First-principles data

* rhombohedral In$_2$Al$_3$N$_3$P$_2$ (R3m): HSE volume per atom 15.9 Å³/atom
* orthorhombic InGaB$_2$P$_4$ (Amm2): BEEF-vdW volume per atom 17.2 Å³/atom
* rhombohedral Sc$_2$Se$_3$ (R-3): r²SCAN volume per atom 24.7 Å³/atom
* rhombohedral CdHgZn$_2$S$_4$ (R3m): r2SCAN+D3(BJ) volume per atom 22.2 Å³/atom